* Ge₂SeTe in Cm, +2% biaxial strain in the (010) plane, other dimensions held: DFT (r2SCAN) calculated lowest direct band-gap energy E_dir 0.931 eV
* cubic calcium zirconate in Pm3̄m, at 1.5 GPa: DFT (PBE) calculated lowest direct band-gap energy E_dir 3.648 eV
* Sc₂InGa₂N₅ in Immm: DFT (r2SCAN) calculated lowest direct band-gap energy E_dir 2.024 eV
* NaHgAs₃O₆ in R3: HSE06@PBE calculated lowest direct band-gap energy E_dir 3.062 eV
* In₂SeS in P6̄m2: vdW-DF-C09 calculated lowest direct band-gap energy E_dir 0.446 eV
* Sc₂InGaO₆ in P3̄m1: DFT (PBE) calculated lowest direct band-gap energy E_dir 1.989 eV
* Mg₂AsBr in R3m: DFT (PBE) calculated lowest direct band-gap energy E_dir 0.158 eV
* Sb2OS2 in P4/nmm: HSE06@PBE calculated lowest direct band-gap energy E_dir 0.352 eV